Simulation summary

| crystal | system | theory | N–H distance for the bond involving the most positive hydrogen atom [Å] | zero-point energy [kJ mol⁻¹] | ligancy of Au |
|---|---|---|---|---|---|
| Au(C2H4NO2)2⁺ (aq) | square planar, singlet, ligand bound by 2 amine N and 2 carboxyl O; ligand, in any protonation state: glycinate | B3LYP-D4/C-PCM with no outer waters | 1.027 | 375.8 | 4 |